intermetallic Fe13Ir3 in Amm2 / r²SCAN / DOS at the Fermi level: 0.41 per eV per atom
Zr6RhN in P-1 / r²SCAN / DOS at the Fermi level: 0.68 per eV per atom
intermetallic Mg9GaSn2 in P4/mmm / r²SCAN / DOS at the Fermi level: 0.32 per eV per atom
ordered V2In0.5Ga0.5C in P-6m2 / r²SCAN / DOS at the Fermi level: 0.61 per eV per atom
Sr3Ca4 in Immm / r²SCAN / DOS at the Fermi level: 1.07 per eV per atom
AuHf3N2 (gold hafnium nitride) in P63/mmc / r²SCAN / DOS at the Fermi level: 0.55 per eV per atom
TiMoB4 (titanium molybdenum boride) in Immm / r²SCAN / DOS at the Fermi level: 0.30 per eV per atom
WRuRhIr in Pmmm / r²SCAN / DOS at the Fermi level: 0.40 per eV per atom
CaIn4Bi2 in P21/c / r2SCAN+rVV10 / DOS at the Fermi level: 0.34 per eV per atom
Ti5MoPt2 in I4/mmm / r²SCAN / DOS at the Fermi level: 0.60 per eV per atom
intermetallic Mg3PdPt2Ga3 in P-62m / r²SCAN / DOS at the Fermi level: 0.31 per eV per atom
HgPd2PtO6 (mercury palladium platinum oxide) in Cmmm / r²SCAN / DOS at the Fermi level: 0.15 per eV per atom